Simulation summary

Bi2LaLi (P4/nmm) was studied in r2SCAN+rVV10, where its average volume per atom equals 28.2 Å3/atom. CrYO4F (C2/m) was studied in GW (G0W0 from r2SCAN), where its calculated minimum direct band gap equals 4.99 eV, its renormalisation factor Z at the valence-band maximum equals 0.73, its quasiparticle renormalization factor Z at the CBM equals 0.75, its calculated E_g^SOC equals 4.81 eV and its calculated smallest same-k valence-to-conduction gap with SOC equals 4.99 eV. Within r2SCAN meta-GGA, La2MgIr3Sb4 (P-4m2) is found to have a La 5d electron count per atom (filled states) of 2.2, an occupied La 5d band center relative to the Fermi level of -2.56 eV, a La 4f electron count per atom (filled states) of 0.2, an occupied La 4f band center relative to the Fermi level of -1.61 eV, an Ir 5d electron count per atom (filled states) of 8.3 and an occupied Ir 5d band center relative to the Fermi level of -2.79 eV. Within r2SCAN meta-GGA, Mn2Rh (Pnma) is found to have an average volume per atom of 14.0 Å3/atom.